Task: estimate the DFT-r2SCAN result for a Zn atom (bonded to 3 O; to 4 O without the defect; 2.80 Å from the defect) at an O vacancy (charge +2; the missing O was bonded to 4 Zn; nearest metals Zn at 2.3 Å, Zn at 2.7 Å, Zn at 2.8 Å, Zn at 3.4 Å and Zn at 3.7 Å) in amorphous oxide of Ga and Zn in the atomic ratio 1:5 (remark: such values missed their lab check; a learned potential made the glass).
Answer: quadrupole coupling C_Q of ⁶⁷Zn 43.1 MHz and field-gradient asymmetry η 0.58

Q: What does scalar-relativistic LDA give for an isolated pair of neutral Mg and Ta atoms (lowest electronic state found, classical scattering by the repulsive part of the potential, by centre-of-mass energy) (remark: not checked against measurements)?
A: The momentum-transfer cross section (at 100 eV) is 3.78 Å², the momentum-transfer cross section (at 300 eV) is 2.21 Å², the momentum-transfer cross section (at 1000 eV) is 1.13 Å² and the momentum-transfer cross section (at 3000 eV) is 0.571 Å².

Q: What does DFT-r2SCAN give for an In atom (bonded to 5 O and 1 H; to 6 O without the defect; 1.79 Å from the defect) at an O vacancy holding one H (charge -1; as H on metal; the missing O was bonded to 2 In and 1 Ga; nearest metals Ga at 1.5 Å, In at 2.0 Å, In at 2.4 Å, Ga at 3.0 Å and Ga at 3.4 Å) in amorphous oxide of In and Ga in the atomic ratio 1:2 (remark: such values missed their lab check, which had only other elements; a learned potential made the glass; metals trap two of the electrons, and in HSE06 such forms are almost never as stable as charge +1)?
A: The quadrupole coupling C_Q of ¹¹⁵In is -321 MHz and the field-gradient asymmetry η is 0.66.

Q: What does HISS + transition-state theory with r2SCAN prefactors give for oxygen vacancy in amorphous In–Ga–Zn–O (In:Ga:Zn = 1:2:1) (sample #8, 171 atoms) (remark: a learned potential made the glass; not checked against measurements; corrected for the glass's own relaxation)?
A: The activation energy of the defect's diffusivity (charge +2, 100 to 400 °C) is 1.38 eV and the log10 of the diffusivity's Arrhenius prefactor in cm²/s (charge +2, 100 to 400 °C) is -1.5.